## Ti5Co4In in P4/mmm
r2SCAN meta-GGA results
unscreened plasma energy of free electrons: 3.17 eV
least unscreened plasma energy over polarisations: 2.51 eV
lowest plasmon: 14.94 eV
sunlight absorbed by an opaque piece: 47 %
daylight through a 10 nm film: 21 %
width of hyperbolic range: 0.00 eV

## Ca3RhSi3 in Cmcm
r2SCAN meta-GGA results
unscreened plasma energy of free electrons: 2.78 eV
least unscreened plasma energy over polarisations: 1.39 eV
lowest plasmon: 14.67 eV
sunlight absorbed by an opaque piece: 52 %
daylight through a 10 nm film: 29 %
width of hyperbolic range: 0.26 eV

## MgHfPd in P4/nmm
r2SCAN meta-GGA results
unscreened plasma energy of free electrons: 5.15 eV
least unscreened plasma energy over polarisations: 4.36 eV
lowest plasmon: 12.20 eV
sunlight absorbed by an opaque piece: 41 %
daylight through a 10 nm film: 20 %
width of hyperbolic range: 0.00 eV

## VW2Ru9 in P4/mmm
r2SCAN meta-GGA results
unscreened plasma energy of free electrons: 7.20 eV
least unscreened plasma energy over polarisations: 6.81 eV
lowest plasmon: 10.24 eV
plasmonic quality −ε1/ε2 at 633 nm: 0.17
sunlight absorbed by an opaque piece: 27 %
daylight through a 10 nm film: 9 %

## Pt2Au7 in P-62m
r2SCAN meta-GGA results
unscreened plasma energy of free electrons: 6.43 eV
least unscreened plasma energy over polarisations: 6.05 eV
plasmonic quality −ε1/ε2 at 633 nm: 0.48
sunlight absorbed by an opaque piece: 32 %
daylight through a 10 nm film: 29 %
width of hyperbolic range: 0.00 eV

## AgZn2 in Cmcm
r2SCAN meta-GGA results
unscreened plasma energy of free electrons: 8.45 eV
least unscreened plasma energy over polarisations: 7.66 eV
lowest plasmon: 9.69 eV
plasmonic quality −ε1/ε2 at 633 nm: 0.64
sunlight absorbed by an opaque piece: 24 %
daylight through a 10 nm film: 22 %

## Ca2Au3Zn4Ge in P-4m2
r2SCAN meta-GGA results
unscreened plasma energy of free electrons: 5.12 eV
least unscreened plasma energy over polarisations: 2.84 eV
lowest plasmon: 11.15 eV
plasmonic quality −ε1/ε2 at 633 nm: 0.79
sunlight absorbed by an opaque piece: 27 %
daylight through a 10 nm film: 25 %

## FeNiRh4Ga2 in P4/mmm
r2SCAN meta-GGA results
unscreened plasma energy of free electrons: 4.32 eV
least unscreened plasma energy over polarisations: 4.11 eV
lowest plasmon: 17.03 eV
sunlight absorbed by an opaque piece: 42 %
daylight through a 10 nm film: 15 %
width of hyperbolic range: 0.00 eV

## Sr2AlGe in P21/m
r2SCAN meta-GGA results
unscreened plasma energy of free electrons: 2.06 eV
least unscreened plasma energy over polarisations: 1.30 eV
lowest plasmon: 11.49 eV
sunlight absorbed by an opaque piece: 59 %
daylight through a 10 nm film: 32 %
width of hyperbolic range: 0.10 eV

## W2Ga5 in P4/mbm
r2SCAN meta-GGA results
unscreened plasma energy of free electrons: 3.34 eV
least unscreened plasma energy over polarisations: 3.09 eV
lowest plasmon: 18.38 eV
sunlight absorbed by an opaque piece: 43 %
daylight through a 10 nm film: 23 %
width of hyperbolic range: 0.00 eV

## Pd9Al2Bi in P4/mmm
r2SCAN meta-GGA results
unscreened plasma energy of free electrons: 3.37 eV
least unscreened plasma energy over polarisations: 3.31 eV
plasmonic quality −ε1/ε2 at 633 nm: 0.17
sunlight absorbed by an opaque piece: 37 %
daylight through a 10 nm film: 15 %
width of hyperbolic range: 0.00 eV

## SrMg2Cu2Sn2 in R-3m
r2SCAN meta-GGA results
unscreened plasma energy of free electrons: 4.02 eV
least unscreened plasma energy over polarisations: 3.08 eV
lowest plasmon: 12.28 eV
sunlight absorbed by an opaque piece: 53 %
daylight through a 10 nm film: 24 %
width of hyperbolic range: 0.04 eV

## Ni2RhSn4 in R-3m
r2SCAN meta-GGA results
unscreened plasma energy of free electrons: 5.90 eV
least unscreened plasma energy over polarisations: 4.20 eV
lowest plasmon: 15.22 eV
sunlight absorbed by an opaque piece: 39 %
daylight through a 10 nm film: 24 %
width of hyperbolic range: 0.00 eV

## WNiRhPt in I-4m2
r2SCAN meta-GGA results
unscreened plasma energy of free electrons: 4.96 eV
least unscreened plasma energy over polarisations: 4.82 eV
sunlight absorbed by an opaque piece: 39 %
daylight through a 10 nm film: 11 %
width of hyperbolic range: 0.00 eV
mean interband ε2 from 800 to 2500 nm: 34

## CaRh2Sn in P4/mmm
r2SCAN meta-GGA results
unscreened plasma energy of free electrons: 3.14 eV
least unscreened plasma energy over polarisations: 2.83 eV
lowest plasmon: 11.37 eV
sunlight absorbed by an opaque piece: 44 %
daylight through a 10 nm film: 24 %
width of hyperbolic range: 0.00 eV

## Ti4RhN2 in Cmcm
r2SCAN meta-GGA results
unscreened plasma energy of free electrons: 3.16 eV
least unscreened plasma energy over polarisations: 2.03 eV
lowest plasmon: 11.74 eV
plasmonic quality −ε1/ε2 at 633 nm: 0.17
sunlight absorbed by an opaque piece: 42 %
daylight through a 10 nm film: 26 %

## VFe5Al4 in P4/mmm
r2SCAN meta-GGA results
unscreened plasma energy of free electrons: 2.29 eV
least unscreened plasma energy over polarisations: 1.90 eV
lowest plasmon: 18.35 eV
sunlight absorbed by an opaque piece: 44 %
daylight through a 10 nm film: 19 %
width of hyperbolic range: 0.00 eV

## Ca2MgZn9 in R-3m
r2SCAN meta-GGA results
unscreened plasma energy of free electrons: 5.93 eV
least unscreened plasma energy over polarisations: 5.76 eV
lowest plasmon: 11.84 eV
plasmonic quality −ε1/ε2 at 633 nm: 0.85
sunlight absorbed by an opaque piece: 23 %
daylight through a 10 nm film: 22 %

## Sc2WB6 in P6/mmm
r2SCAN meta-GGA results
unscreened plasma energy of free electrons: 3.76 eV
least unscreened plasma energy over polarisations: 3.58 eV
lowest plasmon: 22.10 eV
sunlight absorbed by an opaque piece: 45 %
daylight through a 10 nm film: 25 %
width of hyperbolic range: 0.00 eV

## CaYPd4Ga2 in P-6m2
r2SCAN meta-GGA results
unscreened plasma energy of free electrons: 5.42 eV
least unscreened plasma energy over polarisations: 4.04 eV
lowest plasmon: 11.97 eV
plasmonic quality −ε1/ε2 at 633 nm: 0.61
sunlight absorbed by an opaque piece: 34 %
daylight through a 10 nm film: 46 %

## Sc3NiPd in P21/m
r2SCAN meta-GGA results
unscreened plasma energy of free electrons: 2.38 eV
least unscreened plasma energy over polarisations: 1.92 eV
lowest plasmon: 12.21 eV
plasmonic quality −ε1/ε2 at 633 nm: 0.12
sunlight absorbed by an opaque piece: 46 %
daylight through a 10 nm film: 33 %

## Fe5IrPt2 in I4/mmm
r2SCAN meta-GGA results
unscreened plasma energy of free electrons: 5.56 eV
least unscreened plasma energy over polarisations: 5.31 eV
lowest plasmon: 22.82 eV
plasmonic quality −ε1/ε2 at 633 nm: 0.07
sunlight absorbed by an opaque piece: 38 %
daylight through a 10 nm film: 21 %

## La2P3 in R-3m
r2SCAN meta-GGA results
unscreened plasma energy of free electrons: 4.14 eV
least unscreened plasma energy over polarisations: 1.05 eV
lowest plasmon: 14.85 eV
sunlight absorbed by an opaque piece: 48 %
daylight through a 10 nm film: 30 %
width of hyperbolic range: 0.34 eV

## AcCu2Al in R-3m
r2SCAN meta-GGA results
unscreened plasma energy of free electrons: 4.88 eV
least unscreened plasma energy over polarisations: 3.82 eV
lowest plasmon: 12.08 eV
plasmonic quality −ε1/ε2 at 633 nm: 0.89
sunlight absorbed by an opaque piece: 37 %
daylight through a 10 nm film: 38 %

## CuIn2Se4 in C2/m
r2SCAN+rVV10 results
unscreened plasma energy of free electrons: 2.56 eV
least unscreened plasma energy over polarisations: 0.53 eV
lowest plasmon: 16.31 eV
interband onset: 0.56 eV
sunlight absorbed by an opaque piece: 66 %
daylight through a 10 nm film: 57 %

## Mg4IrPtSn2 in P-6m2
r2SCAN meta-GGA results
unscreened plasma energy of free electrons: 4.48 eV
least unscreened plasma energy over polarisations: 1.05 eV
lowest plasmon: 14.36 eV
sunlight absorbed by an opaque piece: 48 %
daylight through a 10 nm film: 32 %
width of hyperbolic range: 0.49 eV

## Sc3Zr3RuBi2 in P-62m
r2SCAN meta-GGA results
unscreened plasma energy of free electrons: 2.01 eV
least unscreened plasma energy over polarisations: 1.90 eV
lowest plasmon: 15.26 eV
sunlight absorbed by an opaque piece: 47 %
daylight through a 10 nm film: 28 %
width of hyperbolic range: 0.00 eV

## CaIr2Si2 in I4/mmm
r2SCAN meta-GGA results
unscreened plasma energy of free electrons: 4.56 eV
least unscreened plasma energy over polarisations: 4.20 eV
lowest plasmon: 15.39 eV
sunlight absorbed by an opaque piece: 49 %
daylight through a 10 nm film: 30 %
width of hyperbolic range: 0.00 eV

## Sc5HfPt6 in Immm
r2SCAN meta-GGA results
unscreened plasma energy of free electrons: 6.34 eV
least unscreened plasma energy over polarisations: 5.91 eV
lowest plasmon: 2.60 eV
width of clear window above plasmon: 0.00 eV
plasmonic quality −ε1/ε2 at 633 nm: 0.85
sunlight absorbed by an opaque piece: 36 %

## Ti2InGa in P4/mmm
r2SCAN meta-GGA results
unscreened plasma energy of free electrons: 4.54 eV
least unscreened plasma energy over polarisations: 3.90 eV
lowest plasmon: 14.52 eV
sunlight absorbed by an opaque piece: 48 %
daylight through a 10 nm film: 27 %
width of hyperbolic range: 0.00 eV

## Ti6ON2 in P-31m
r2SCAN meta-GGA results
unscreened plasma energy of free electrons: 3.08 eV
least unscreened plasma energy over polarisations: 2.72 eV
sunlight absorbed by an opaque piece: 48 %
daylight through a 10 nm film: 25 %
mean interband ε2 from 800 to 2500 nm: 26

## InCrSeF2 in P4/mmm
r2SCAN meta-GGA results
unscreened plasma energy of free electrons: 5.39 eV
least unscreened plasma energy over polarisations: 2.91 eV
lowest plasmon: 9.43 eV
plasmonic quality −ε1/ε2 at 633 nm: 1.2
sunlight absorbed by an opaque piece: 45 %
daylight through a 10 nm film: 80 %